Simulation summary

| formula | system | functional | remark | ΔH_rxn(298 K) [eV] |
|---|---|---|---|---|
| reaction NiCp2(g) → Ni(s) + 5/3 C6H6(g) | - | ωB97M(2) with measured sublimation enthalpies | the same calculation in ωB97M-V missed its lab check | -1.20 |
| reaction Ir(hfac)(CO)2(g) + chd(g) → Ir(s) + 7/6 C6H6(g) + 2 CF3CHO(g) + 2 CO(g) | chd: 1,3-cyclohexadiene, hfac: hexafluoroacetylacetonate | CCSD(T) with measured sublimation enthalpies | - | 1.23 |
| reaction Cu(hfac)(vtms)(g) + 1/2 H2(g) → Cu(s) + Hhfac(g) + vtms(g) | Hhfac: hexafluoroacetylacetone (enol), hfac: hexafluoroacetylacetonate, vtms: vinyltrimethylsilane, SiC5H12 | ωB97M-V with measured sublimation enthalpies | this method missed its lab check | -0.02 |
| the reaction Ru(cymene)(chd)(g) + 21/2 CH3OH(g) → Ru(s) + 21/2 CO(g) + 16 CH4(g) | chd: 1,3-cyclohexadiene, cymene: p-cymene | ωB97M-V with measured sublimation enthalpies | this method missed its lab check | -4.03 |
| formation of solid Mo5Si3 via 5 MoI4(g) + 16 SiH2I2(g) → Mo5Si3(s) + 13 SiI4(g) + 16 H2(g) | - | CCSD(T) with measured sublimation enthalpies and rev-vdW-DF2's formation energy of the solid | - | -16.13 |
| reaction of Co(CH2CHCH2)(CO)3(g) with 3 O2(g) to give Co(s), 3 CO2(g), 3 CO(g) and 5/2 H2(g) | - | ωB97M(2) with measured sublimation enthalpies | the same calculation in ωB97M-V missed its lab check | -8.87 |
| reaction Cu(dmap)2(g) + [AlCl3]2(g) + 3 H2(g) → CuAl2(s) + Hdmap(g) + CH3N(CH3)CH2C(CH3)O(g) + 6 HCl(g) | Hdmap: 1-dimethylamino-2-propanol, dmap: 1-dimethylamino-2-propoxide | ωB97M-V with measured sublimation enthalpies and rev-vdW-DF2's formation energy of the solid | this method missed its lab check | 6.70 |
| formation of solid TiSi2 from gaseous Ti(N(CH3)2)4 and 2 SiH2Cl2 with 2 HN(CH3)2, 2 CH3NCH2 and 4 HCl as gaseous by-products | - | ωB97M-V with measured sublimation enthalpies and rev-vdW-DF2's formation energy of the solid | this method missed its lab check | 4.39 |